Task: estimate the PBEsol Born charges result for the cell's unreacted Si-H bonds (2, held in place) around the step O-H* + MoO2Cl2 → O-MoO2Cl* + HCl on silicon (100)-(2×1) surface with one OH group and one hydrogen atom per dimer and the groups lined up on one side of the row (1.2 nm² per periodic cell) (remark: not checked against measurements; the product may have lower forms; rough, from few k-points).
Answer: summed infrared intensity of their stretches (after the step, field normal to the surface) 16 km/mol

Task: estimate the PBEsol Born charges result for the cell's unreacted O-H bonds (4, held in place) around the step O-H* + SiH2I2 → O-SiH2I* + HI on SiO2 (amorphous, surface OH: 4.1 nm⁻²) (1.5 nm² per periodic cell) (remark: not checked against measurements; one small patch, and a learned potential made the glass; the product may have lower forms; rough, from few k-points).
Answer: summed infrared intensity of their stretches (after the step, field normal to the surface) 28 km/mol

Q: What does PBEsol Born charges give for the cell's unreacted O-H bonds (13, held in place) around the step O-H* + MoOCl4 → O-MoOCl3* + HCl on hydroxylated α-Al2O3(0001) (15.3 bridging OH/nm²) (1.4 nm² per periodic cell) (remark: not checked against measurements; rough, from few k-points)?
A: The summed infrared intensity of their stretches (before the step, field normal to the surface) is 86 km/mol.